Calculated properties

crystal & symmetry & functional & mean Bader basin volume (Cu) [Å³] & mean Bader basin volume (Au) [Å³] & mean Bader basin volume (Zn) [Å³] \\
\hline
tetragonal Cu$_{9}$Au$_{2}$Zn & P4/mmm, No. 123 & r2SCAN & 11.6 & 18.0 & 11.8 \\